According to r2SCAN meta-GGA, BiHfTaO$_{6}$ (Pna2$_{1}$) has an enthalpy of formation of -2.9 eV atom⁻¹.